CH3N(CH3)CH2CN(CH)CH3* → CH3N(CH2)CH2CN(CH)CH3* + H* on Al/Co-terminated CoAl(110) / harmonic transition-state theory on r²SCAN+rVV10//rev-vdW-DF2 (remark: the same calculation in rev-vdW-DF2 missed its lab check on barriers; the slab's lower magnetic state isn't used) / log10(kf/s⁻¹) at 200 °C: 8.4 / log10(kf/s⁻¹) at 300 °C: 9.2 / log10(kf/s⁻¹) at 400 °C: 9.8 / log10 of the reverse rate constant in s⁻¹ at 300 °C, per site at unit coverages: 3.0
the reaction C2* → 2 C* on Al-terminated Al3Ta(110) / harmonic transition-state theory on optB88-vdW//rev-vdW-DF2 (remark: the same calculation in rev-vdW-DF2 missed its lab check on barriers; a much lower path may exist) / log10(kf/s⁻¹) at 200 °C: -10.1 / log10(kf/s⁻¹) at 300 °C: -6.0 / log10(kf/s⁻¹) at 400 °C: -3.1 / log10 of the reverse rate constant in s⁻¹ at 300 °C, per site at unit coverages: 4.1
TiHCl* → TiCl* + H* on N/Ti-terminated TiN(100) / harmonic transition-state theory on RPBE//rev-vdW-DF2 (remark: the saddle has no imaginary mode on a rigid slab) / log10(kf/s⁻¹) at 200 °C: -3.3 / log10(kf/s⁻¹) at 300 °C: -0.5 / log10(kf/s⁻¹) at 400 °C: 1.5 / log10 of the reverse rate constant in s⁻¹ at 300 °C, per site at unit coverages: 9.9
decomposition of adsorbed CH3C(C)CCH to adsorbed CH3CC and adsorbed CHC on the Ru(0001) surface / harmonic transition-state theory on rev-vdW-DF2 (remark: this method missed its lab check on barriers) / log10(kf/s⁻¹) at 200 °C: 0.7 / log10(kf/s⁻¹) at 300 °C: 2.9 / log10(kf/s⁻¹) at 400 °C: 4.5 / log10 of the reverse rate constant in s⁻¹ at 300 °C, per site at unit coverages: 2.2
reaction Mo(C6H6)* + O* → Mo(cyclo[CCHCHCHCHCH])* + OH* on Mo(321) / harmonic transition-state theory on rev-vdW-DF2 (remark: this method missed its lab check on barriers; the barrier may be far too high, as the path may not begin at the reactant's lowest pose) / log10 of the forward rate constant in site⁻¹ s⁻¹ at 200 °C and unit coverages: -2.7 / log10 of the forward rate constant in site⁻¹ s⁻¹ at 300 °C and unit coverages: 0.1 / log10 of the forward rate constant in site⁻¹ s⁻¹ at 400 °C and unit coverages: 2.0 / log10 of the reverse rate constant in s⁻¹ at 300 °C, per site at unit coverages: 3.4
reaction CH* → C* + H* on Si-terminated PtSi(011) (axes b < a < c) / harmonic transition-state theory on optB88-vdW//rev-vdW-DF2 (remark: the same calculation in rev-vdW-DF2 missed its lab check on barriers; the surface itself rearranges) / log10(kf/s⁻¹) at 200 °C: -7.8 / log10(kf/s⁻¹) at 300 °C: -4.1 / log10(kf/s⁻¹) at 400 °C: -1.5 / log10 of the reverse rate constant in s⁻¹ at 300 °C, per site at unit coverages: 1.6
the reaction Al(N(CH3)2)3Cl* → Al(N(CH3)2)3* + Cl* on Al-terminated θ-CuAl2(001) / harmonic transition-state theory on rev-vdW-DF2 (remark: this method missed its lab check on barriers) / log10(kf/s⁻¹) at 200 °C: 4.1 / log10(kf/s⁻¹) at 300 °C: 5.8 / log10(kf/s⁻¹) at 400 °C: 7.0 / log10 of the reverse rate constant in s⁻¹ at 300 °C, per site at unit coverages: 6.4
CH3CCCCH2* → CH3CC* + CH2C* on Al/Rh-terminated RhAl(110) / harmonic transition-state theory on RPBE//rev-vdW-DF2 / log10(kf/s⁻¹) at 200 °C: -1.6 / log10(kf/s⁻¹) at 300 °C: 1.1 / log10(kf/s⁻¹) at 400 °C: 2.9 / log10 of the reverse rate constant in s⁻¹ at 300 °C, per site at unit coverages: 5.2
reaction Hf(N(CH3)2)3(NH2)* → Hf(N(CH3)2)3* + NH2* on Hf/N-terminated HfN(100) / harmonic transition-state theory on RPBE//rev-vdW-DF2 / log10(kf/s⁻¹) at 200 °C: 2.9 / log10(kf/s⁻¹) at 300 °C: 4.8 / log10(kf/s⁻¹) at 400 °C: 6.1
transformation of surface-bound Ta(NH)Br5 into surface-bound Ta(HBr)NBr4 on the nitrogen-terminated (10-11) face of epsilon-TaN / harmonic transition-state theory on RPBE//rev-vdW-DF2 (remark: only an estimate, as no saddle converged) / log10(kf/s⁻¹) at 200 °C: 3.2 / log10(kf/s⁻¹) at 300 °C: 5.2 / log10(kf/s⁻¹) at 400 °C: 6.6 / log10 kb(300 °C) in s⁻¹, backward reaction: 8.1
conversion of surface-bound cyclo[C(CHCH2)CHCHCHCH] to cyclo[C(CHCH)CHCHCHCH] by O adatoms, with OH* as co-product, on Rh(111) / harmonic transition-state theory on r²SCAN+rVV10//rev-vdW-DF2 (remark: the same calculation in rev-vdW-DF2 missed its lab check on barriers; the slab's lower magnetic state isn't used) / log10 of the forward rate constant in site⁻¹ s⁻¹ at 200 °C and unit coverages: -1.3 / log10 of the forward rate constant in site⁻¹ s⁻¹ at 300 °C and unit coverages: 1.2 / log10 of the forward rate constant in site⁻¹ s⁻¹ at 400 °C and unit coverages: 3.0 / log10 of the reverse rate constant in s⁻¹ at 300 °C, per site at unit coverages: 2.3
dissociation of surface-bound cyclo[CH(SiCl2)CHCHCHCH] into cyclo[CH(SiCl)CHCHCHCH]* and Cl* on TaSi2(10-12) terminated by Si / harmonic transition-state theory on rev-vdW-DF2 (remark: this method missed its lab check on barriers) / log10(kf/s⁻¹) at 200 °C: 9.8 / log10(kf/s⁻¹) at 300 °C: 10.4 / log10(kf/s⁻¹) at 400 °C: 10.8 / log10 of the reverse rate constant in s⁻¹ at 300 °C, per site at unit coverages: 8.5
reaction Co(CH2CHCH2)* → Co* + CH2CHCH2* on Si-terminated CoSi2(111) precovered with 16.1 Si per nm², 1.12 nm² cell / harmonic transition-state theory on RPBE//rev-vdW-DF2 / log10(kf/s⁻¹) at 200 °C: 2.6 / log10(kf/s⁻¹) at 300 °C: 4.3 / log10(kf/s⁻¹) at 400 °C: 5.6 / log10 of the reverse rate constant in s⁻¹ at 300 °C, per site at unit coverages: 9.8
the reaction NH2NH* → NH2* + NH* on Ir(111) / harmonic transition-state theory on RPBE//rev-vdW-DF2 / log10(kf/s⁻¹) at 200 °C: 7.9 / log10(kf/s⁻¹) at 300 °C: 8.9 / log10(kf/s⁻¹) at 400 °C: 9.7 / log10 of the reverse rate constant in s⁻¹ at 300 °C, per site at unit coverages: -0.8
the reaction Mo(NH3)(PF3)* → Mo(NH2)(PF3)* + H* on Mo/N-terminated β-Mo2N(001) / harmonic transition-state theory on optB88-vdW//rev-vdW-DF2 (remark: the same calculation in rev-vdW-DF2 missed its lab check on barriers) / log10(kf/s⁻¹) at 200 °C: 6.1 / log10(kf/s⁻¹) at 300 °C: 7.2 / log10(kf/s⁻¹) at 400 °C: 7.9 / log10 of the reverse rate constant in s⁻¹ at 300 °C, per site at unit coverages: -1.7
dissociation of adsorbed HBr into adsorbed Br and H on Si-terminated hexagonal MoSi2(10-11) / harmonic transition-state theory on rev-vdW-DF2 (remark: this method missed its lab check on barriers) / log10(kf/s⁻¹) at 200 °C: 11.6 / log10(kf/s⁻¹) at 300 °C: 11.6 / log10(kf/s⁻¹) at 400 °C: 11.6 / log10 of the reactive sticking coefficient at 300 °C: -0.5
the reaction CH3C(CH3)O* → CH3C(CH2)O* + H* on Cu(111) / harmonic transition-state theory on rev-vdW-DF2 (remark: this method missed its lab check on barriers) / log10(kf/s⁻¹) at 200 °C: 3.5 / log10(kf/s⁻¹) at 300 °C: 5.0 / log10(kf/s⁻¹) at 400 °C: 6.1 / log10 of the reverse rate constant in s⁻¹ at 300 °C, per site at unit coverages: 8.0 / log10 of the reactive sticking coefficient at 300 °C: -7.8
reaction Al(CH3CH(CH2)CH3)2(iPr-amd)* → Al(CH3CH(CH2)CH3)(iPr-amd)* + CH3CH(CH2)CH3* on Al/Ni-terminated NiAl(110), iPr-amd: N,N'-diisopropylacetamidinate / harmonic transition-state theory on rev-vdW-DF2 (remark: this method missed its lab check on barriers) / log10(kf/s⁻¹) at 200 °C: 1.3 / log10(kf/s⁻¹) at 300 °C: 3.1 / log10(kf/s⁻¹) at 400 °C: 4.4 / log10 of the reverse rate constant in s⁻¹ at 300 °C, per site at unit coverages: 0.4 / log10 of the reactive sticking coefficient at 300 °C: -6.5
reaction Nb(N(CH3)2)* + H* → Nb* + HN(CH3)2* on Si-terminated NbSi2(10-12) / harmonic transition-state theory on r²SCAN+rVV10//rev-vdW-DF2 (remark: the same calculation in rev-vdW-DF2 missed its lab check on barriers) / log10 of the forward rate constant in site⁻¹ s⁻¹ at 200 °C and unit coverages: -7.6 / log10 of the forward rate constant in site⁻¹ s⁻¹ at 300 °C and unit coverages: -4.1 / log10 of the forward rate constant in site⁻¹ s⁻¹ at 400 °C and unit coverages: -1.6
B2* → 2 B* on Al/Sc-terminated Al3Sc(111) / harmonic transition-state theory on r²SCAN+rVV10//rev-vdW-DF2 (remark: the same calculation in rev-vdW-DF2 missed its lab check on barriers; the surface itself rearranges; an adsorbed atom has sunk below the surface; the saddle has no imaginary mode on a rigid slab) / log10(kf/s⁻¹) at 200 °C: -17.7 / log10(kf/s⁻¹) at 300 °C: -12.3 / log10(kf/s⁻¹) at 400 °C: -8.5 / log10 of the reverse rate constant in s⁻¹ at 300 °C, per site at unit coverages: -5.1
the reaction PH2* → PH* + H* on Ni-terminated δ-Ni2Si(100) (axes b < a < c) / harmonic transition-state theory on r²SCAN+rVV10//rev-vdW-DF2 (remark: the same calculation in rev-vdW-DF2 missed its lab check on barriers) / log10(kf/s⁻¹) at 200 °C: 9.9 / log10(kf/s⁻¹) at 300 °C: 10.5 / log10(kf/s⁻¹) at 400 °C: 10.9 / log10 of the reverse rate constant in s⁻¹ at 300 °C, per site at unit coverages: 11.1
the reaction SiCl2* → SiCl* + Cl* on Si/Ti-terminated C54-TiSi2(131) (axes a < b < c) / harmonic transition-state theory on r²SCAN+rVV10//rev-vdW-DF2 (remark: the same calculation in rev-vdW-DF2 missed its lab check on barriers) / log10(kf/s⁻¹) at 200 °C: 12.1 / log10(kf/s⁻¹) at 300 °C: 12.2 / log10(kf/s⁻¹) at 400 °C: 12.2 / log10 of the reverse rate constant in s⁻¹ at 300 °C, per site at unit coverages: 9.7 / log10 of the reactive sticking coefficient at 300 °C: 0.0
the reaction CH2C(CH)CCH* → CH2C(C)CCH* + H* on Ru/Si-terminated CsCl-type RuSi(110) / harmonic transition-state theory on optB88-vdW//rev-vdW-DF2 (remark: the same calculation in rev-vdW-DF2 missed its lab check on barriers; the surface itself rearranges) / log10(kf/s⁻¹) at 200 °C: 3.1 / log10(kf/s⁻¹) at 300 °C: 4.9 / log10(kf/s⁻¹) at 400 °C: 6.2 / log10 of the reverse rate constant in s⁻¹ at 300 °C, per site at unit coverages: 9.6
reaction Ru(C6H6)(chd)* → Ru(cyclo[CCHCHCHCHCH])(chd)* + H* on Al-terminated RuAl(100), chd: 1,3-cyclohexadiene / harmonic transition-state theory on r²SCAN+rVV10//rev-vdW-DF2 (remark: the same calculation in rev-vdW-DF2 missed its lab check on barriers; the barrier may be too low, as DFT didn't follow the whole path) / log10(kf/s⁻¹) at 200 °C: 4.5 / log10(kf/s⁻¹) at 300 °C: 5.8 / log10(kf/s⁻¹) at 400 °C: 6.7 / log10 of the reverse rate constant in s⁻¹ at 300 °C, per site at unit coverages: -10.9 / log10 of the reactive sticking coefficient at 300 °C: -6.0